First-principles data

amorphous InGaZnO₄ generated with a cooling rate of 3 K/ps, Ga atom (bonded to 4 O; 3.06 Å from the defect) at an O vacancy holding one H (charge -1; as H on metal; the missing O was bonded to 2 Ga and 2 Zn; nearest metals Zn at 1.3 Å, Zn at 1.6 Å, Ga at 2.3 Å, In at 2.8 Å and Ga at 3.2 Å) by HSE06 on r2SCAN geometries (remark: such values missed their lab check; a learned potential made the glass; it may ionize in a larger cell; metals trap two of the electrons, and in HSE06 such forms are almost never as stable as charge +1; the sign means little, as η is near 1) => gallium-71 quadrupolar coupling C_Q -6.7 MHz
amorphous Si₄₀O₇₀ (SiOₓ, x = 1.75), reaction Si-O + NH3 → Si-NH2 + H-O of one molecule with one Si-O bond, at one Si–O bond taken as typical, 1.63 Å long and at 147° to the leaving atom's other bond, attacked Si coordinated to 3 O and 1 Si, leaving O to 2 Si by rev-vdW-DF2 on r2SCAN+rVV10 geometries (remark: barely checked against measurements; the glass is a bond-switching model; other bonds change too; probably about 0.2 eV too low, to judge by coupled cluster on molecules; includes the molecule's move from another atom, where it may react more easily; the attacked bond doesn't fully break) => activation energy relative to the molecule's lowest-energy state next to the bond 1.86 eV
the gas-phase dissociative ionization e⁻ + MnBr(CO)4 → MnBr(CO)3⁺ + CO + 2 e⁻ by ωB97M-V//ωB97X-D3(BJ) (remark: not checked against measurements; far from the other functionals) => E_th (thermochemical, 0 K) 7.69 eV
gas-phase dissociation Me2NNH2 → (CH3)2NNH + H, parent molecule: 1,1-dimethylhydrazine by PBE0-D3(BJ)//ωB97X-D3(BJ) (remark: not checked against measurements) => bond dissociation energy at 0 K 3.21 eV
W(110) (clean) vs. a-SiO₂ (4.1 OH nm⁻²), initial uptake of (cyclopentadienyl)tris(dimethylamido)hafnium with no inhibitor, 10 Pa precursor partial pressure by transition-state theory on optB88-vdW//r2SCAN+rVV10 (no better than guessing on published processes) (remark: r2SCAN+rVV10 missed its lab check on sticking probabilities; first steps on ideal surfaces, not a film's selectivity; one patch of a glass that a learned potential made; the slab has a lower form; this approach missed its lab check on selectivity; uptake on W(110) may be too high) => log10 of the W(110)/SiO₂ uptake rate ratio at 150 °C 0.0, log10 of the W(110)/SiO₂ uptake rate ratio at 250 °C 0.0, log10 of the W(110)/SiO₂ uptake rate ratio at 350 °C 0.0
gaseous CoH, name: cobalt monohydride by CCSD(T)//ωB97X-D3(BJ) (remark: not checked against measurements; spin-contaminated) => vertical ionisation energy (VIE) 7.90 eV, adiabatic ionization energy 7.90 eV, vertical electron affinity (VEA) 0.64 eV
H_i defect in amorphous In-Ga-Zn oxide, cation ratio In:Ga:Zn = 4:2:3 by HISS (remark: a learned potential made the glass; leaves out levels buried in the valence band) => std. dev. over sites of the occupied H KS level, charge -1 0.25 eV
clean Mo(110) surface, N atom (in C6H6N; bonded to H and C, and to 2 Mo of the surface) of the adsorbed product of the step aniline → NHPh* + H* (aniline dissociates at a bond to H), adsorbed at an areal density of 0.89/nm² by PBEsol ΔSCF on r2SCAN+rVV10 geometries (remark: its lab check passed, but had no case like this; the product may have lower forms) => nitrogen 1s electron binding energy below the Fermi level after calibration against a single experimental peak 398.63 eV
Al (Fm3̄m), cleavage fracture along a (111) sheet of H_i defects, hydrogen sheet concentration 1.61/nm², equivalent to 1 in every 9 primitive planar cells, neutral supercell, split at an interlayer distance of 2.30 Å by r2SCAN+rVV10 on r2SCAN geometries => change in relaxed work of separation per H atom (bulk-to-surface segregation energy, negative if embrittling) -0.58 eV, relative change in relaxed cleavage energy compared with the pristine crystal -6.9 %
gas-phase reaction Ir(Me-amd)(chd) → Ir(chd) + Me-amd, Me-amd: N,N'-dimethylacetamidinato, chd: 1,3-cyclohexadiene by a collision-limit estimate on ωB97M(2)//PBE0-D3(BJ) (remark: not checked against measurements) => upper bound on log10(k∞/s⁻¹) at 200 °C -34.5, upper bound on log10(k∞/s⁻¹) at 300 °C -24.9, upper bound on log10(k∞/s⁻¹) at 400 °C -18.1
anatase (TiO₂), Co_Ti center, ground-state configuration in each charge state by r2SCAN (remark: the supercell may bias an open shell's anisotropy; not checked against measurements) => lowest eigenvalue of the elastic dipole tensor in charge state -2, with the Fermi level at the VBM (positive for lattice expansion) 0.3 eV, middle of the three eigenvalues of the elastic dipole P, charge state q = -2, Fermi level pinned at the VBM, P > 0 for expansion 8.1 eV, maximum principal elastic dipole, charge -2, E_F − E_VBM = 0 (positive for expansion) 8.1 eV
β-phase Si₃N₄(0001) with 6.0 NH₂ and 6.0 NH per nm² and 5.3 HCl per nm² adsorbed on it, surface area of 1.50 nm² per cell by HSE06//r2SCAN+rVV10 => HOMO level of the slab's upper half relative to vacuum -6.36 eV, vacuum-referenced CBM projected on the upper half of the slab -0.88 eV